Computed values

Calculations on the yttrium tin selenide Y2SnSe4 (Pnma, no. 62) with HSE06 hybrid DFT yield a theoretical smallest valence-to-conduction band separation at the same k-point of 2.16 eV and a theoretical band gap with SOC of 1.97 eV.
Calculations on Ge2O(BO3)2 (Cm, no. 8) with HSE06 hybrid DFT yield a theoretical smallest valence-to-conduction band separation at the same k-point of 6.66 eV.
Calculations on yttrium monoaluminate (Imma, no. 74) with HSE06 hybrid DFT yield a theoretical smallest valence-to-conduction band separation at the same k-point of 6.02 eV.
With r²SCAN+U, we obtain for the barium chromium ruthenium oxide BaCr2RuO6 (Ama2, no. 40) a theoretical smallest valence-to-conduction band separation at the same k-point of 0.41 eV.
Calculations on the barium scandium selenide BaSc2Se4 (P2/m, no. 10) with HSE06 hybrid DFT yield a theoretical smallest valence-to-conduction band separation at the same k-point of 1.55 eV.
Calculations on CaBe4SiP2 (R-3m, no. 166) with HSE06 hybrid DFT yield a theoretical smallest valence-to-conduction band separation at the same k-point of 0.92 eV.
With r²SCAN+rVV10, we obtain for ordered In0.5Ga1.5S3 (C2/m, no. 12) a theoretical smallest valence-to-conduction band separation at the same k-point of 1.64 eV.
With r²SCANh, we obtain for the beryllium gallium sulfide BeGa2S4 (I-4, no. 82) a theoretical smallest valence-to-conduction band separation at the same k-point of 3.93 eV, a theoretical band gap with SOC of 3.91 eV, a density ρ of 3.43 g/cm3 and an E_compound − E_competing phases of 6 meV/atom.
With HSE06 hybrid DFT, we obtain for the indium gallium vanadium oxide In2GaVO6 (P-6m2, no. 187) a theoretical smallest valence-to-conduction band separation at the same k-point of 0.85 eV.
With HSE06 hybrid DFT, we obtain for the magnesium beryllium telluride MgBeTe2 (I-42d, no. 122) a theoretical smallest valence-to-conduction band separation at the same k-point of 2.86 eV, a theoretical band gap with SOC of 2.58 eV, a density ρ of 4.35 g/cm3 and an E_compound − E_competing phases of 39 meV/atom.
With HSE06 hybrid DFT, we obtain for zinc titanium nitride (P-4m2, no. 115) a theoretical smallest valence-to-conduction band separation at the same k-point of 4.02 eV.
Calculations on cristobalite-type phosphoryl nitride (I212121, no. 24) with HSE06 hybrid DFT yield a theoretical smallest valence-to-conduction band separation at the same k-point of 7.27 eV.
With r2SCAN meta-GGA, we obtain for diamond (carbon) a theoretical smallest valence-to-conduction band separation at the same k-point of 5.87 eV. In the lab, C (Fd-3m) shows a smallest direct gap of 7.3 eV (diamond, Γ25'v to Γ15c).
Calculations on the cesium lead vanadium selenide CsPbVSe4 (Pnma, no. 62) with HSE06 hybrid DFT yield a theoretical smallest valence-to-conduction band separation at the same k-point of 2.05 eV and a theoretical band gap with SOC of 1.96 eV.
With r²SCAN+U, we obtain for HfTi2O5 (C2/m) a theoretical smallest valence-to-conduction band separation at the same k-point of 1.01 eV.
Calculations on Nb2O2BrF5 (P-1, no. 2) with HSE06 hybrid DFT yield a theoretical smallest valence-to-conduction band separation at the same k-point of 2.25 eV.